Within HSE06//r2SCAN+rVV10, the removal of one surface atom as H2O(g) on otherwise clean (10-10) surface of wurtzite ZnO at an adsorbed hydrogen coverage of 11.9 atoms nm⁻² (1.34 nm² cell) (remark: not checked against measurements; a rebuilt layer, which a real surface needn't reach; an upper bound) is found to have an E_removal (easiest site found, any ligands from the surface) of 1.90 eV.

An In atom (bonded to 5 O; 3.62 Å from the defect) at an O vacancy (charge +2; the missing O was bonded to 2 Ga and 2 Zn; nearest metals Ga at 2.1 Å, Zn at 2.2 Å, Zn at 2.5 Å, Ga at 2.6 Å and Ga at 3.4 Å) in amorphous In-Ga-Zn-O (In:Ga:Zn = 1:2:1) was studied in LAK on r2SCAN geometries (remark: such values missed their lab check, which had only other elements; a learned potential made the glass), where its ¹¹⁵In NQCC (C_Q) equals 326 MHz.

Within ωB97X-D3(BJ), the homogeneous gas reaction in which Nb(CH3)3Cl2 and BH3 swap ligands to yield NbH(CH3)2Cl2 and BH2CH3 is found to have a S(products) − S(reactants) at 298 K and 1 bar of 28.7 J/(mol K) and a zero-point vibrational energy contribution to the heat of reaction of 3.7 kJ/mol.

Within DD-PBE0 on HSE06 geometries, the O–O complex (O_i–O_i) in cubic yttria (space group Ia-3, No. 206) (charge +1, spin 1/2, about C1 symmetry, nucleus: Y with 6 O at 2.16 to 2.32 Å, 2.3 Å from the atom with the most spin) is found to have a N↑ − N↓ in the atom's Voronoi cell of -0.004 electrons.

Within r2SCAN with a full core hole, an O atom (neighbours Ga at 1.83 Å (which has 5 O), Ga at 1.86 Å (5 O), In at 2.17 Å (6 O)) in amorphous In-Ga oxide (In:Ga = 1:2) (defect-free, quenched sample 6, 1 eV broadening, energy scale calibrated to ZnO's measured peak) (remark: not checked against measurements; a learned potential made the glass) is found to have an O K-edge absorption cross section at the 1st of 2 peaks of 0.92 Mb and an O K-edge XAS intensity at the top of peak 2 of 2 (as a cross section) of 1.02 Mb.

MgZnO2 (Pmc21) with 12.5% of the Zn sites occupied by Sb (2.6×10²¹ cm⁻³) (ordered alloy, periodic array of neutral dopants, at the undoped r2SCAN lattice, site symmetry m, no spin-orbit coupling) was studied in r2SCAN (remark: not checked against measurements; the host is distorted throughout the cell; another form is close in energy, and other methods may prefer it), where its calculated Sb p in-gap level position (majority spin, mean) relative to the valence band maximum equals 3.03 eV, its calculated minimum energy of the majority-spin Sb p impurity band in the band gap, measured from the valence-band edge equals 2.78 eV, its calculated E_top(Sb p, majority spin, in gap) − E_VBM equals 3.18 eV, its occupation of the in-gap majority-spin Sb p state equals 100 % and its fraction of the majority-spin Sb p in-gap state localized on Sb equals 50 %.

Within harmonic transition-state theory on r2SCAN+rVV10//rev-vdW-DF2, the reaction MoP* → Mo* + P* on Mo/N-terminated β-Mo2N(001) (remark: the same calculation in rev-vdW-DF2 missed its lab check on barriers) is found to have a log10 of the forward rate constant in s⁻¹ at 200 °C of 6.9, a log10 of the forward rate constant in s⁻¹ at 300 °C of 8.0, a log10 of the forward rate constant in s⁻¹ at 400 °C of 8.7 and a log10 kb (s⁻¹ per site, unit coverages) at 300 °C of 9.3.

Within PBEsol, N at the grain boundary of a Σ7 (321)[-111] symmetric tilt bicrystal of bcc W (1.06 solute atoms per nm²) (remark: the same calculation in r2SCAN missed its lab check) is found to have an impurity segregation energy at its preferred segregation site, relative to its preferred site in bulk tungsten (negative if bound) of -2.25 eV.

A Ni-for-Sn substitution (Ni_Sn) in cassiterite (stannic oxide) (charge -2, spin 1, about D2h symmetry, nucleus: O with 2 Sn at 2.01 Å and 1 Ni at 2.08 Å, 2.08 Å from the atom with the most spin, mean of 2 alike) was studied in HSE06, where its ¹⁷O Fermi contact term equals -27.5 MHz, its ¹⁷O anisotropic hfi parameter (A∥ − a)/2 equals -2.96 MHz, its ¹⁷O quadrupole coupling constant equals 6.50 MHz, its quadrupolar asymmetry parameter ηQ equals 0.48, its N↑ − N↓ in the atom's Voronoi cell equals 0.027 electrons and its s-orbital spin population in the atom's PAW sphere equals 0.006 electrons.

The reaction Si-Si + H2 → Si-H + H-Si of one molecule with one Si-Si bond in Si-rich a-SiN:H with 13 at.% H (Si52N56H16 model) (at one 2.37 Å bond picked as typical, with the attacked Si bonded to 1 H, 2 N and 1 Si, and the leaving Si to 2 N and 2 Si at angles of 105°, 115° and 124° to the bond) was studied in r2SCAN on r2SCAN+rVV10 geometries (remark: not checked against measurements; the glass is a bond-switching model), where its energy of the unreacted molecule adjacent to the bond vs. the isolated molecule and guest-free glass equals 1.78 eV.

C on O's site next to Si on Ga's site in beta-Ga2O3 (space group C2/m) (charge 0, at a 3-fold site of O and a 4-fold site of Ga, C1 symmetry) was studied in r2SCAN, where its mean Si–O distance (defect Si to 3 O neighbours) equals 1.675 Å, its C-Si bond distance at the defect site equals 1.771 Å and its total magnetic moment (spin contribution) equals 1 μ_B.

the reaction Zr(N(CH3)2)* + H* → Zr* + HN(CH3)2* on Al-terminated D023-ZrAl3(110) was studied in r2SCAN+rVV10//rev-vdW-DF2 (remark: this method puts whole depositions too far uphill), where its ΔrE for separately adsorbed species equals 0.58 eV.

Within rev-vdW-DF2//r2SCAN+rVV10, the reaction Si2H6(g) + H* → SiH3* + SiH4(g) (exchange with a surface group; the molecule's Si atom bonds to the surface group's H atom, and the rest of the molecule stays on the surface) at a surface P atom on H-terminated GaP(001)-(2×2) (one H on each dimer, 1.18 nm² cell) (remark: not checked against measurements) is found to have an E_act (adsorbed reactants → TS) of 1.67 eV, a ΔE‡ relative to separated reactants of 1.21 eV, a reverse activation barrier Ea,r with respect to the adsorbed products of 1.23 eV and an overall kinetic barrier (largest E_later − E_earlier over all pairs of states, counting desorption) of 1.67 eV.

Al substituting for Ga near the a-Al2O3/a-InGaZnO4 interface (0.3 Å into the amorphous InGaZnO4 from interface 2, at a site bonded to 5 O) was studied in r2SCAN (remark: one site in one model; shallow levels aren't counted), where its stable charge state at the a-InGaZnO4 VBM equals 2 e and its equilibrium charge state at EF = EC in a-InGaZnO4 equals 0.00 e.

Within r2SCAN with a full core hole, an O atom (of a hydroxyl; neighbours In at 2.17 Å (which has 6 O), In at 2.19 Å (6 O), In at 2.24 Å (6 O); H at 1.013 Å; 1.01 Å from the defect) at interstitial H (charge +1; as a hydroxyl; nearest metals In at 2.4 Å, In at 2.6 Å, In at 2.7 Å, In at 2.7 Å and Ga at 2.9 Å) in amorphous indium gallium oxide with an atomic In:Ga ratio of 2:1 (1 eV broadening, energy scale calibrated to ZnO's measured peak) (remark: such values missed their lab check; a learned potential made the glass) is found to have an O K-edge absorption threshold (taken at a cross-section of 0.25 Mb) of 533.28 eV, an O K-edge XAS centroid (528–548 eV) of 539.54 eV, an O K-edge XAS peak position (1st of 4 peaks) of 534.5 eV, a position of the 2nd of 4 oxygen K-edge absorption peaks of 538.1 eV, an O K-edge XANES peak position (peak 3 of 4) of 540.1 eV and an energy of the 4th of 4 peaks in the oxygen K-edge X-ray absorption spectrum of 546.8 eV.

Within PBEsol, Sb substituting for Si at the coincidence interface of B20 CoSi(001) with N-terminated TiN(111) (one solute atom per 1.15 nm², matched at 6:15 surface cells, rotated by 0°, TiN strained by 1.5% and -2.4%) (remark: the same calculation in r2SCAN missed its lab check; an idealized interface, with no sites tried inside the TiN; the interface was relaxed in a higher electronic state) is found to have a Rice-Wang change in cleavage work per impurity atom (negative when embrittling), impurity left on the CoSi side of the cleaved interface of -1.43 eV.